Pd-Cu compound Pd₄Cu₃ (C2/m), (301̄)-oriented surface / DFT (r2SCAN) (remark: perhaps lowered by a distortion) / surface energy: 1.65 J/m^2
molybdenum nickel silicide (Mo₉NiSi₆) (I4̄2m), (310)-oriented surface, NM calculation / DFT (r2SCAN) / surface energy: 2.57 J/m^2
silver aluminum tin telluride (AgAlSnTe₄) (I4̄), (101)-oriented surface / r²SCAN+rVV10 / surface energy: 0.47 J/m^2
Cd₂Ge₂SbP₃(401̄) surface (C2) / r²SCAN+rVV10 / surface energy: 0.76 J/m^2